DFT results

* Sr2AlAsO6 [Fm-3m], +1% uniaxial strain along [111]: DFT-PBEsol (remark: doubtful: two programs disagree under PBEsol) calculated band gap 1.3 eV
* ordered Mg<sub>0.5</sub>Cd<sub>0.5</sub>S [P-4m2], under biaxial strain of -3.6% in the (001) plane: DFT (r2SCAN) energy relative to the unstrained cell 11.02 meV/atom, mean in-plane stress, positive in tension -2.068 GPa
* AgCu<sub>2</sub>PS<sub>4</sub> [Pmn2<sub>1</sub>], +2.4% uniaxial deformation along [010]: r2SCANh calculated smallest direct gap 2.340 eV
* ordered In<sub>0.5</sub>Al<sub>0.5</sub>P [P3m1], (0001) in-plane biaxial strain of +3%, no out-of-plane cell relaxation: N12 energy relative to the unstrained cell 22.67 meV/atom, mean in-plane stress, positive in tension 5.160 GPa
* Sc<sub>3</sub>AlSi<sub>2</sub> [Immm], [100], [010] shear strain component = +1.12%: DFT (r2SCAN) calculated band gap 0.0 eV
* ordered Sn<sub>0.4</sub>Ge<sub>0.6</sub> [R3m]: r2SCAN-L (remark: doubtful: it includes the strain energy of another functional's geometry) formation energy 0.0 eV per atom
* WRu<sub>3</sub>C<sub>4</sub> [R3m]: optB88-vdW density of states within about 0.2 eV of the Fermi level 0.503 states/eV per atom
* AlPdNiIn [F-43m]: hybrid DFT (HSE06) density of states within about 0.2 eV of the Fermi level 0.286 states/eV per atom, mean Fermi velocity 11.60 10⁵ m/s, shear modulus (Hill average) 31.69 GPa, Young's modulus (Hill average) 88.71 GPa, elastic constant C11 175.7 GPa, elastic constant C12 133.2 GPa